Computed values

compound, space group, functional, density [g/cm3], signed distance to the hull of all other phases (positive above) [meV/atom], cohesive energy [eV atom⁻¹]
Ag2Be3Te4, "P-4m2, No. 115", r²SCAN, 5.98, 94, 3.16